First-principles data

crystal  space group  system  theory  remark  result
Bi2WO6  Pca21  N on O's site, site 4a at 0.23 0.27 0.85  r²SCAN with HSE06 band edges  further charges may be stable  PL band width W(300 K) for electron capture by the 0 state 0.62 eV
Y(SeO3)F  No. 11  substitutional N on the O site (NO), reduced coordinates (0.08, 0.25, 0.48), position 2e  r²SCAN with HSE06 band edges  -  PL band width W(300 K) for electron capture by the 0 state 0.62 eV
LiCuCO3  P21/c  Zn on Cu's site  r²SCAN with HSE06 band edges  -  PL band width W(300 K) for electron capture by the +1 state 0.65 eV
inverse spinel dizinc stannate  No. 91  substitutional Li on the Zn site (LiZn), Wyckoff site 4a, x = 0, y = 0.22, z = 0  DD-RSH-CAM  -  PL band width W(300 K) for electron capture by the 0 state 0.74 eV